Simulation summary

DFT-LDA gives BaSnO2 [P4mm, tetragonal] (-1.5% (001) biaxial strain) (remark: doubtful: it relaxed to a cell whose proportions differ from the given one's by over 8%) a computed band gap of 0.92 eV.
B3LYP predicts that HfTiO4 [P-4m2, tetragonal] (in the unit cell of HfSnO4) has a computed band gap of 3.85 eV. In experiments on HfTiO4 (orthorhombic, Pbcn), the optical gap is 3.42 eV (nanostructure, nanocrystalline sputtered film, allowed indirect transition, optical transmission).
HSE06@PBE gives monoclinic WO3 [P2_1/c, monoclinic] a computed band gap of 2.96 eV. In experiments on it, the band gap is 2.7 eV (n-type).
DFT (PBE) predicts that Co3InPbS2 [R-3m] has a computed band gap of 0.22 eV.
PBE+D3 predicts that α-LiAlO2 (under 6 GPa) has a computed band gap of 6.73 eV.
GW (G0W0 from PBE) predicts that o-HfO2 [Pca2_1, orthorhombic] has a computed band gap of 6.03 eV. When HfO2 (phase not stated) is measured, the band gap is 5.78 eV.
DFT (PBEsol) predicts that alpha-cristobalite-like CO2 has a computed band gap of 6.48 eV.
HSE06@PBE gives a sheet of GaS a computed band gap of 3.07 eV.
HSE03 predicts that Sc3GaAlN5 [Cm, monoclinic] has a computed band gap of 1.55 eV.
HSE06@PBE gives In2TeSe [Cm] a computed band gap of 0.69 eV.
DFT (PBEsol) predicts that LaPb2TaO6 [R-3, rhombohedral] (R-3 configuration, 73% heteroatomic pairs) has a computed band gap of 2.64 eV.
RPBE predicts that L21 LuCu2In has a computed band gap of 0.00 eV.
HSE06 hybrid DFT gives MgPbS2 [R3m, rhombohedral] a computed band gap of 1.99 eV.
DFT (PBE) gives NiAuSn8 [C222, orthorhombic] (ε_[010] = -0.75%, uniaxial) a computed band gap of 0.00 eV.
HSE06 hybrid DFT gives SnO2 [P6_222, hexagonal] a computed band gap of 3.71 eV. Measurements on SnO2 (phase not stated) find a band gap of 3.5 eV (before swift heavy ion irradiation).
HSE06@PBE gives an isolated sheet of GeBiSbTe4 a computed band gap of 1.28 eV.